Simulation summary

LDA gives YHF2 [P4/mmm] an elastic constant C$_{13}$ of 6.30 GPa, an elastic constant C$_{33}$ of 102.9 GPa and an elastic constant C$_{44}$ of 6.96 GPa. r2SCAN gives VTaC$_2$ [P4/mmm, tetragonal] an elastic constant C$_{13}$ of 125.8 GPa, an elastic constant C$_{33}$ of 711.5 GPa and an elastic constant C$_{44}$ of 196.7 GPa. PBEsol predicts that BiIn3O6 [R3] has an elastic constant C$_{13}$ of 101.7 GPa, an elastic constant C$_{33}$ of 168.7 GPa, an elastic constant C$_{44}$ of 52.85 GPa, a Poisson's ratio (Voigt–Reuss–Hill average) of 0.339, a polycrystalline longitudinal sound velocity of 5.214 km/s and a transverse sound velocity v$_t$ of the polycrystalline aggregate of 2.573 km/s. LDA predicts that 3R-NbS$_2$ has an elastic constant C$_{13}$ of 14.16 GPa, an elastic constant C$_{33}$ of 70.42 GPa, an elastic constant C$_{44}$ of 12.58 GPa and a Poisson's ratio (Voigt–Reuss–Hill average) of 0.278. PBEsol predicts that La2MoO6 [P-31m] has an elastic constant C$_{13}$ of 116.8 GPa, an elastic constant C$_{33}$ of 190.3 GPa, an elastic constant C$_{44}$ of 55.66 GPa, a Poisson's ratio (Voigt–Reuss–Hill average) of 0.382, a polycrystalline longitudinal sound velocity of 5.978 km/s and a transverse sound velocity v$_t$ of the polycrystalline aggregate of 2.617 km/s. PBEsol predicts that InAlS3 [P63/mmc] has an elastic constant C$_{13}$ of 48.25 GPa, an elastic constant C$_{33}$ of 161.8 GPa, an elastic constant C$_{44}$ of 43.01 GPa, a Poisson's ratio (Voigt–Reuss–Hill average) of 0.331, a polycrystalline longitudinal sound velocity of 5.757 km/s and a transverse sound velocity v$_t$ of the polycrystalline aggregate of 2.895 km/s. GFN1-xTB (tight binding) gives Mo$_4$S$_3$Se$_4$Te [P3m1, trigonal] (remark: doubtful: it relaxed to a cell whose proportions differ from the given one's by over 8%) an elastic constant C$_{13}$ of 14.03 GPa, an elastic constant C$_{33}$ of 93.46 GPa and an elastic constant C$_{44}$ of 7.81 GPa. PBE predicts that In$_3$PAsSb [P3m1, trigonal] (remark: doubtful) has an elastic constant C$_{13}$ of 24.72 GPa, an elastic constant C$_{33}$ of 91.35 GPa and an elastic constant C$_{44}$ of 21.30 GPa. PBEsol gives K$_4$HI$_3$ [P4/mmm, tetragonal] an elastic constant C$_{13}$ of 3.59 GPa, an elastic constant C$_{33}$ of 29.67 GPa and an elastic constant C$_{44}$ of 3.84 GPa. r2SCAN predicts that HfNbC$_2$ [P4/mmm, tetragonal] has an elastic constant C$_{13}$ of 116.4 GPa, an elastic constant C$_{33}$ of 632.5 GPa, an elastic constant C$_{44}$ of 194.2 GPa, a Poisson's ratio (Voigt–Reuss–Hill average) of 0.198, a polycrystalline longitudinal sound velocity of 7.390 km/s and a transverse sound velocity v$_t$ of the polycrystalline aggregate of 4.534 km/s. LDA predicts that Ge2Sc2Te5 [P-3m1] has an elastic constant C$_{13}$ of 21.77 GPa, an elastic constant C$_{33}$ of 61.78 GPa and an elastic constant C$_{44}$ of 19.97 GPa. PBEsol predicts that Li$_2$SbNbO$_6$ [R$\bar{3}$, rhombohedral] has an elastic constant C$_{13}$ of 105.0 GPa, an elastic constant C$_{33}$ of 265.9 GPa, an elastic constant C$_{44}$ of 116.4 GPa, a Poisson's ratio (Voigt–Reuss–Hill average) of 0.225, a polycrystalline longitudinal sound velocity of 7.404 km/s and a transverse sound velocity v$_t$ of the polycrystalline aggregate of 4.412 km/s.